{"compound": "clean (111) surface of copper", "system": "surface Cu atom (bonded to 9 Cu, and to Br of the adsorbate; level with the adsorbate-free surface's top heavy atom; one of 10 alike) beside reacted GeBr4 (split into Br2Ge (on Cu) and 2 × Br (on Cu)), coverage 1.14 per nm²", "method": "r2SCAN+rVV10", "remark": "other products may be lower", "minimum Cu–Cu bond length [Å]": 2.48, "longest Cu–Cu bond length [Å]": 2.57, "interatomic distance of the Cu-Br bond (substrate to adsorbate) [Å]": 2.78}